First-principles data

With HSE06, we obtain for Sr4N2FBr (space group R-3m) an enthalpy of formation of -1.64 eV per atom.